Simulation summary

Crystal; System; Method; Remark; Net Ru growth per cycle (100 °C) [atoms/nm²]; Net Ru growth per cycle (200 °C) [atoms/nm²]; Net Ru growth per cycle (300 °C) [atoms/nm²]; Net Ru growth per cycle (400 °C) [atoms/nm²]
thermal ALD cycle RuF5 / purge / H2O / purge for Ru on Ru(0001); doses: 10 Pa for 2 s then 100 Pa for 10 s, with 5 s purges; a mean-field microkinetic model on r2SCAN+rVV10//rev-vdW-DF2 (worse than guessing on published processes); "this model missed its lab check; no growth of Ru, with solid RuO2 favoured; that may be false, as this functional puts deposition too far uphill"; 0.00; 0.00; 0.00; 0.00